* BN in the cubic F-43m structure with 3.12% of the N atoms replaced by O (2.7×10²¹ cm⁻³), periodically repeated neutral dopants, lattice constants fixed at the undoped r2SCAN values, no SOC: LAK on r2SCAN geometries (remark: the same calculation in HSE06 missed its lab check) computed change in the band gap (undoped host with as many electrons in jellium) -0.047 eV, optical effective mass (undoped host with as many electrons in jellium) 0.448 m_e, unscreened plasma energy (undoped host with as many electrons in jellium) 2.86 eV
* HfO2 in the polar orthorhombic Pca2_1 structure with Se substituted on 1.56% of the anion sites, fully relaxed Hf32O63Se supercell: r2SCAN+rVV10 mean static permittivity (at fixed strain) 21.7, static permittivity along the long axis a (at fixed strain) 19.5, static permittivity along b (at fixed strain) 23.5, static permittivity along the polar axis c (at fixed strain) 22.2
* N2 adsorbed on the hydroxylated monoclinic HfO2 (001) surface (7.6 bridging OH/nm²), molecularly adsorbed at 0.95 per nm²: ωB97M-V//r2SCAN+rVV10 (remark: not checked against measurements) adsorption energy (negative if bound) -0.24 eV
* reaction chd* → cyclo[CH2CHCHCHCHCH]* + H* on Mo(110) precovered with 5.3 I per nm², 1.12 nm² cell, chd: 1,3-cyclohexadiene: r2SCAN+rVV10//rev-vdW-DF2 (remark: the same calculation in rev-vdW-DF2 missed its lab check on clean surfaces' barriers; the layer rearranges into a higher form than its reference, and a lower one may exist; any barrier to entering the layer is left out) energy of the transition state relative to the gas-phase reactant -0.41 eV
* an O vacancy near the interface of SiO2 on Si(001) (model 3), 0.9 Å into the Si from interface 1, total charge 0, reaction: Si-Si + H2 → Si-H + H-Si: r2SCAN meta-GGA (remark: one path at one site in one model; only H's modes are counted; not checked against measurements) zero-point correction to the forward barrier (with hydrogen) -0.015 eV, zero-point correction to the forward barrier (with deuterium) -0.011 eV, zero-point correction to the reverse barrier (with hydrogen) -0.081 eV, zero-point correction to the reverse barrier (with deuterium) -0.058 eV, zero-point correction to the reaction energy (with hydrogen) 0.066 eV, zero-point correction to the reaction energy (with deuterium) 0.047 eV
* AuAl [P21/m], O at a vacancy of Au near Au on Al's site, replacing one 2e Al atom whose nearest neighbor is Au at 2.61 Å, cell with β = 92°: r2SCAN meta-GGA (remark: may depend on the cell's size) relaxation volume (240-site supercell) 0.8 Å³, distance from the defect atom to the nearest Al atom 1.78 Å, Bader charge of the O defect atom -1.81 e
* B-doped silica glass with B/Si = 4/15 (simulated as Si30B8O72), reaction B-O + H2 → B-H + H-O of one molecule with one B-O bond, single site picked for low TS energy, d(B–O) = 1.37 Å, attacked B coordination 3 O, leaving O coordination 1 B + 1 Si, ∠B–O–Si = 124°: r2SCAN+rVV10 (remark: the glass is a bond-switching model) zero-point correction to the energy of the molecule beside the bond before it reacts (relative to the free gas and the empty glass) 0.08 eV, zero-point correction to the transition-state energy (relative to the free gas and the empty glass) 0.13 eV, zero-point correction to the reaction energy (from the free gas and the empty glass) 0.25 eV
* amorphous indium-zinc oxide (2:1 In:Zn), O atom (bonded to 4 In; 2.70 Å from the defect) at an O vacancy holding one H (charge -1; as H on metal; the missing O was bonded to 3 In and 1 Zn; nearest metals In at 1.8 Å, In at 2.3 Å, Zn at 2.7 Å, In at 3.7 Å and In at 3.8 Å): LAK on r2SCAN geometries (remark: such values missed their lab check; a learned potential made the glass; it may ionize in a larger cell; metals trap two of the electrons, and in HSE06 such forms are almost never as stable as charge +1) quadrupole coupling C_Q of ¹⁷O 1.82 MHz
* AlN [F-43m], [111] tensile deformation with full transverse and shear relaxation: r2SCAN meta-GGA (remark: on a coarse k-mesh that may miss the band edges) band gap (at r2SCAN's highest stress) 2.94 eV
* alpha-quartz SiO2, sodium in an interstitial position complexed with a boron dopant on a silicon site, charge -1, spin 1/2, about C1 symmetry, nucleus: O with 2 Si at 1.60 to 1.66 Å, 1.66 Å from the atom with the most spin: HSE06 hybrid DFT (remark: this charge is never the stable one) principal ¹⁷O hyperfine value (smallest in size) -54.6 MHz, principal ¹⁷O hyperfine value (middle in size) -54.9 MHz, principal ¹⁷O hyperfine value (largest in size) -62.3 MHz, core-polarization part of the isotropic ¹⁷O hyperfine coupling 0.68 MHz
* amorphous solid Ti54Al36O10, rapidly cooled from the liquid state: DFT (PBEsol) (remark: a learned potential made the glass) typical distance from O to the nearest O 2.74 Å, typical distance from O to the nearest Al 3.07 Å, typical distance from O to the nearest Ti 1.98 Å, typical distance from Al to the nearest Al 2.62 Å, typical distance from Al to the nearest Ti 2.67 Å, typical distance from Ti to the nearest Ti 2.72 Å
* amorphous gallium-zinc oxide (1:1 Ga:Zn), O atom (bonded to 1 Ga and 2 Zn; 3.52 Å from the defect) at an O vacancy (charge 0; the missing O was bonded to 1 Ga and 3 Zn; nearest metals Zn at 1.6 Å, Ga at 1.6 Å, Zn at 1.8 Å, Ga at 3.0 Å and Zn at 3.0 Å): r2SCAN meta-GGA (remark: not checked against measurements; a learned potential made the glass; with the core hole its sign may differ) initial-state O 1s binding-energy shift (relative to its element's mean in the defect-free film) -0.23 eV, initial-state O 1s binding-energy shift (relative to the same atom without the defect) -0.02 eV
* thermal ALD of RuAl on Al/Ru-terminated RuAl(110) from Ru(C6H6)(chd), then Al(CH3CH(CH2)CH3)3, doses: 10 Pa for 2 s then 100 Pa for 10 s, with 5 s purges, chd: 1,3-cyclohexadiene: a mean-field microkinetic model on optB88-vdW//rev-vdW-DF2 (worse than guessing on published processes) (remark: this model missed its lab check; the model has no sink for the precursor's carbon, so any that stays limits growth; no growth of RuAl, with solid C favoured; that may be false, as this functional puts deposition too far uphill) net Al growth per cycle (200 °C) 0.00 atoms/nm², net Ru growth per cycle (200 °C) 0.00 atoms/nm², net Al growth per cycle (300 °C) 0.00 atoms/nm², net Ru growth per cycle (300 °C) 0.00 atoms/nm², net Al growth per cycle (400 °C) 0.00 atoms/nm², net Ru growth per cycle (400 °C) 0.00 atoms/nm²
* thermal atomic layer deposition of Ni on Ni(111) using Ni(iPr-dad)2 followed by NH3 and then H2, doses: 10 Pa for 2 s then 100 Pa for 10 s then 100 Pa for 10 s, with 5 s purges, iPr-dad: 1,4-diisopropyl-1,4-diazabutadiene: a mean-field microkinetic model on optB88-vdW//rev-vdW-DF2 (worse than guessing on published processes) (remark: this model missed its lab check; the model has no sink for the precursor's carbon, so any that stays limits growth; no sign that the precursor is stable) highest temperature of the ALD window (scanned from 50 to 400 °C) 400 °C
* hydroxylated (010) surface of β-Ga2O3 with OH densities of 5.8 nm⁻² (terminal) and 5.8 nm⁻² (bridging), surface O atom (bonded to H and Ga, and to Mg of the adsorbate; 0.2 Å below the adsorbate-free surface's top heavy atom; one of 2 alike) beside the adsorbed product of the step O-H* + MgCp2 → O-Mg(C5H5)* + CpH, at a coverage of 0.73/nm²: r2SCAN on r2SCAN+rVV10 geometries (remark: the product may have lower forms) Bader charge of O (ground state) -1.39 e, Bader charge of O (with the core hole, counting its charge) -0.85 e
* amorphous oxide with a metal composition of In:Ga:Zn = 4:1:1, In atom (bonded to 4 O; to 6 O without the defect; 2.55 Å from the defect) at an O vacancy with one H 4.1 Å away (charge -1; as H on metal; the missing O was bonded to 3 In and 1 Ga; the metals nearest to the vacant site are In at 1.6 Å, In at 1.7 Å, In at 2.5 Å, In at 3.3 Å and In at 3.4 Å): r2SCAN meta-GGA (remark: not checked against measurements; a learned potential made the glass; it may ionize in a larger cell; metals trap two of the electrons, and in HSE06 such forms are almost never as stable as charge +1; without the cell's charged background, about 0.2 eV higher per unit of positive charge; with the core hole its sign may differ) initial-state In 1s binding-energy shift (relative to its element's mean in the defect-free film) 0.09 eV, initial-state In 1s binding-energy shift (relative to the same atom without the defect) 0.17 eV
* hexagonal GaN, phosphorus dopant on a nitrogen site complexed with a cadmium dopant on a gallium site, charge 0, spin 1/2, about Cs symmetry, nucleus: Ga with 4 N at 1.93 to 1.95 Å, 4.91 Å from the atom with the most spin, mean of 2 alike: DD-PBE0 on HSE06 geometries (remark: the isotropic part lacks core polarization) isotropic ⁶⁹Ga hyperfine coupling a 9.21 MHz, axial ⁶⁹Ga hyperfine coupling b (A∥ = a + 2b) 2.23 MHz
* vapor-phase conversion of Ti(CH3)Cl3 to Ti(N(CH3)2)Cl3 by ligand exchange with SiH3N(CH3)2 (byproduct SiH3CH3): ωB97X-D3(BJ) Ti-C distance (reacting bond in the first reactant) 2.01 Å, Ti-C Mayer bond order (reacting bond in the first reactant) 1.20, Hirshfeld charge on the Ti in the first reactant 0.45 e, Si-N distance (reacting bond in the second reactant) 1.72 Å, Si-N Mayer bond order (reacting bond in the second reactant) 1.11, Hirshfeld charge on the Si in the second reactant 0.34 e
* Si2H6 adsorbed on Si-terminated HfSi(210) (axes b < c < a): r2SCAN+rVV10//rev-vdW-DF2 (remark: the same calculation in rev-vdW-DF2 missed its lab check on binding energies; an adsorbate has partly split) harmonic free energy of adsorption at 10 Pa (200 °C) -0.83 eV, harmonic free energy of adsorption at 10 Pa (300 °C) -0.55 eV, harmonic free energy of adsorption at 10 Pa (400 °C) -0.28 eV
* CH3CCHCCH2 adsorbate on Ni2Al3(10-11), Al-terminated: rev-vdW-DF2 shortest bond from adsorbate C to surface Al 2.02 Å, longest C-C bond length within the adsorbate 1.53 Å
* amorphous-phase Y2O3, reaction Y-O + NH3 → Y-NH2 + H-O of one molecule with one Y-O bond, at one 2.12 Å bond picked for a low transition state, with the attacked Y bonded to 5 O, and the leaving O to 4 Y at angles of 96°, 98° and 160° to the bond, with the molecule beside it, before it reacts: r2SCAN+rVV10 (remark: a learned potential made the glass; other bonds change too) distance from the attacked Y to the leaving O 2.31 Å, distance from the attacked Y to the molecule's N 2.66 Å, distance from the molecule's N to the transferred H 1.05 Å, distance from the leaving O to the transferred H 1.78 Å
* C on O's site in a stack of amorphous ZrO2 between TiN(001) electrodes with 5.2 more O per nm², 1.0 Å from the outermost electrode layer at interface 1, site with 1 Ti + 2 Zr nearest neighbours, areal density 8.6×10¹³ cm⁻²: DFT (PBEsol) (remark: one site in one model; the defect moves or rebonds away from this site; includes another atom's leaving its site; includes a wider rearrangement of the stack; another form of the defect shifts it differently; only its sign was checked against measurements) shift of the electron barrier (positive if the effective work function rises) -0.15 eV
* hexagonal La2O3 [P-3m1], Ge on La's site next to Y on La's site, charge +1, atom: Ge with 4 O at 1.76 to 1.81 Å, part of the defect: r2SCAN meta-GGA Bader charge of Ge (ground state) 2.37 e
* zincblende GaAs, nitrogen dopant on an arsenic site complexed with antisite gallium on the arsenic sublattice, charge -1, spin 1/2, about C1 symmetry, nucleus: As with 4 Ga at 2.44 to 2.59 Å, 3.81 Å from the atom with the most spin: HSE06 hybrid DFT (remark: the isotropic part lacks core polarization; in a test radical the isotropic part was over 25% off the all-electron value) principal ⁷⁵As hyperfine value (smallest in size) 48.9 MHz, principal ⁷⁵As hyperfine value (middle in size) 50.7 MHz, principal ⁷⁵As hyperfine value (largest in size) 94.7 MHz